Calculated properties

We ran r²SCAN+rVV10 on the 119Sn Mössbauer parameters of RbAgSnTe3 (P2_1/m) and found that its Sn isomer shift δ (vs. CaSnO3 or SnO2) is 1.97 mm/s, its electric quadrupole splitting at the tin nucleus is 0.47 mm/s, its electric field gradient Vzz at Sn is -5.62 ×10²¹ V/m² and its tin electric field gradient (EFG) asymmetry parameter is 0.02.